Calculated properties

1. cell of 16 MgO formula units in the NaCl structure with 4 Be substituting for Mg, one quasi-random cell, (111) film clamped to the lattice of NbN, space group P1, pseudocubic axes a ≤ b ≤ c: PBEsol on r2SCAN+rVV10 geometries (remark: this method missed its lab check; the rock-salt cell is probably only metastable; the rock-salt cell is far from its ideal form; for one orientation of the dopants) clamped-ion permittivity ε∞,a 3.00, high-frequency dielectric constant along b 3.03, c-axis electronic dielectric constant 3.12
2. amorphous In-Ga-Zn oxide (In:Ga:Zn = 3:1:1), O atom (bonded to 2 In and 2 Ga; 3.75 Å from the defect) at interstitial H (charge -1; as a hydroxyl; nearest metals In at 2.7 Å, In at 2.7 Å, In at 3.0 Å, In at 3.3 Å and In at 3.5 Å): r2SCAN (remark: such values missed their lab check; a learned potential made the glass; it may ionize in a larger cell; metals trap two of the electrons, and in HSE06 such forms are almost never as stable as charge +1) ¹⁷O quadrupolar coupling constant C_Q 2.06 MHz, asymmetry parameter of the nuclear quadrupole interaction 0.67
3. Ir(111) slab with a p(2×2) array of O adatoms in threefold fcc positions (¼ monolayer), Ru atom (bonded to 4 O) of intact adsorbed RuO4, adsorbate coverage of 0.98 per nm²: PBEsol ΔSCF on r2SCAN+rVV10 geometries (remark: not checked against measurements; a bond of the surface opens; less sure for a transition metal in a compound) XPS chemical shift of Ru 3d5/2 vs. Ru bonded to 4 O in RuO4(g) (adsorbate-free surface work function added) -6.88 eV
4. Hf-doped wurtzite AlN with Hf on 12.5% of cation sites and charge-compensating vacancies on 4.17% of cation sites, no applied stress, one SQS realization with cell contents Al40Hf6N48: PBEsol static dielectric tensor component ε11 = ε22 at constant strain (3 ∥ c) 9.05, static dielectric tensor component ε33 at fixed strain 14.00